r2SCAN shifted to the HSE06 gap gives Ra$_{2}$LaPaO$_{6}$ [C2/m, No. 12] a threshold energy for direct absorption of 1 per micrometer of 5.90 eV, a calculated absorption onset relative to the band gap of 0.70 eV, a threshold energy for direct absorption of 10 per micrometer of 6.32 eV, a direct optical absorption coefficient α at λ = 589 nm of 0.00 per μm and a η$_{max}$ of an ideal 0.5 μm thick solar cell (direct transitions only) of 0.0 %.
r2SCAN+rVV10 shifted to the HSE06 gap predicts that C7H7Cl2NO2S [P-1] has a threshold energy for direct absorption of 1 per micrometer of 4.55 eV, a calculated absorption onset relative to the band gap of 0.05 eV, a threshold energy for direct absorption of 10 per micrometer of 4.61 eV, a direct optical absorption coefficient α at λ = 589 nm of 0.00 per μm and a η$_{max}$ of an ideal 0.5 μm thick solar cell (direct transitions only) of 0.0 %.
r2SCAN shifted to the HSE06 gap gives rhombohedral CsZn₄Sb₃O₁₂ [R3] a threshold energy for direct absorption of 1 per micrometer of 3.77 eV, a calculated absorption onset relative to the band gap of 0.24 eV, a threshold energy for direct absorption of 10 per micrometer of 4.78 eV, a direct optical absorption coefficient α at λ = 589 nm of 0.00 per μm and a η$_{max}$ of an ideal 0.5 μm thick solar cell (direct transitions only) of 0.3 %.
r2SCAN+rVV10 shifted to the HSE06 gap gives BaYBr5 [C2/c] a threshold energy for direct absorption of 1 per micrometer of 4.73 eV, a calculated absorption onset relative to the band gap of 0.13 eV, a threshold energy for direct absorption of 10 per micrometer of 4.86 eV, a direct optical absorption coefficient α at λ = 589 nm of 0.00 per μm and a η$_{max}$ of an ideal 0.5 μm thick solar cell (direct transitions only) of 0.0 %.
r2SCAN+rVV10 shifted to the HSE06 gap predicts that C$_{10}$H$_{9}$F$_{2}$N$_{3}$O [P-1, No. 2] has a threshold energy for direct absorption of 1 per micrometer of 4.62 eV, a calculated absorption onset relative to the band gap of 0.01 eV, a threshold energy for direct absorption of 10 per micrometer of 4.75 eV, a direct optical absorption coefficient α at λ = 589 nm of 0.00 per μm and a η$_{max}$ of an ideal 0.5 μm thick solar cell (direct transitions only) of 0.0 %.
r2SCAN+U+rVV10 shifted to the HSE06 gap predicts that Cr(BF$_{4}$)$_{2}$ [C2/m, No. 12] has a threshold energy for direct absorption of 1 per micrometer of 6.85 eV, a calculated absorption onset relative to the band gap of 2.58 eV, a threshold energy for direct absorption of 10 per micrometer of 8.25 eV, a direct optical absorption coefficient α at λ = 589 nm of 0.00 per μm and a η$_{max}$ of an ideal 0.5 μm thick solar cell (direct transitions only) of 0.0 %.
r2SCAN+U shifted to the HSE06 gap gives Na$_{5}$NiO$_{2}$(CO$_{3}$) [Pmm2, No. 25] a threshold energy for direct absorption of 1 per micrometer of 3.52 eV, a calculated absorption onset relative to the band gap of 0.66 eV, a threshold energy for direct absorption of 10 per micrometer of 3.80 eV, a direct optical absorption coefficient α at λ = 589 nm of 0.00 per μm and a η$_{max}$ of an ideal 0.5 μm thick solar cell (direct transitions only) of 2.0 %.
r2SCAN+rVV10 shifted to the HSE06 gap predicts that CdB$_{3}$O$_{3}$(OH)$_{5}$·H$_{2}$O [P-1, No. 2] has a threshold energy for direct absorption of 1 per micrometer of 6.87 eV, a calculated absorption onset relative to the band gap of 0.48 eV, a threshold energy for direct absorption of 10 per micrometer of 7.80 eV, a direct optical absorption coefficient α at λ = 589 nm of 0.00 per μm and a η$_{max}$ of an ideal 0.5 μm thick solar cell (direct transitions only) of 0.0 %.